optPBE-vdW predicts that hexagonal MgSc₂SnO₆ (P6̄m2) has a calculated minimum direct band gap of 1.199 eV. MACE-MPA-0 (machine-learned potential) gives trigonal ZrCo₂Sb₂ (P3̄m1) a C44 of 13.10 GPa, a polycrystalline Poisson's ratio ν (Hill average) of 0.432, an isotropic aggregate VP of 4.056 km s⁻¹, a polycrystalline transverse sound velocity of 1.407 km s⁻¹ and a Debye temperature from elastic constants of 179.3 K. hybrid DFT (HSE06) gives rhombohedral SrCo₃ (R3̄m) (keeping the SrCu₃ lattice) a N(E) within ~0.2 eV of EF of 0.525 states/eV per atom, a spin polarization near the Fermi level of -41.63 % and a largest atomic spin magnetic moment of 2.012 Bohr magnetons. DFT (PBEsol) gives Ga2AlP3 (Cm) (+2% biaxial strain in the (010) plane, other dimensions held) a hole effective mass (harmonic mean over directions) of 0.281 m_0, an E_strained − E_unstrained of 9.802 meV/atom and a mean in-plane stress σ∥ (positive = tensile) of 3.867 GPa. vdW-DF gives Co2PtNi (Pmma) a net spin moment of 1.1 Bohr magnetons per atom. hybrid DFT (HSE06) predicts that monoclinic BaSrAg₂Au₂Sn₂Se₈ (P2) ((001) in-plane biaxial strain of +2%) has a calculated minimum direct band gap of 1.069 eV, an E_strained − E_unstrained of 3.054 meV/atom and a mean in-plane stress σ∥ (positive = tensile) of 0.759 GPa. MACE-MPA-0 (machine-learned potential) gives monoclinic Pt₂AgNiSi₄ (Pm) a lowest q = 0 optical phonon frequency ν_opt (minus sign if imaginary) of 46.63 cm⁻¹. PET-OMat-S+D3(BJ) (machine-learned potential) predicts that tetragonal Rb₂SeCl₄Br₂ (I4/mmm) (remark: without LO-TO splitting) has an ω_max(Γ) of 263 cm⁻¹. r2SCAN+rVV10 gives trigonal Hf₂TaWS₈ (P3m1) a cell volume per atom of 20 Å^3/atom. EAM (force field) predicts that trigonal Ni₂AgAl₃ (P3m1) (remark: doubtful: it relaxed to a cell whose proportions differ from the given one's by over 8%) has a bulk modulus B of 104 GPa. rev-vdW-DF2 predicts that W5Se2 (I4/mmm) has a cell volume per atom of 17 Å^3/atom. PET-OMat-S (machine-learned potential) gives Ti3V3C4 (P3m1) a lowest q = 0 optical phonon frequency ν_opt (minus sign if imaginary) of -59.99 cm⁻¹. DFT (r2SCAN) predicts that Hf6N6TeS2 (P-31m) (remark: doubtful) has a hole effective mass (harmonic mean over directions) of 0.432 m_0. DFT (PBEsol) gives Gd4PtHg2Ga (Pmmm) (-2.25% uniaxial strain along [010]) a cell volume per atom of 23 Å^3/atom. M06-SX predicts that PdNiInBi (P4mm) has a calculated bandgap of 0.0 eV. TM gives Y2Hf2Co3 (R-3m) (remark: doubtful: it includes the strain energy of another functional's geometry) an E_f of -0.2 eV/atom.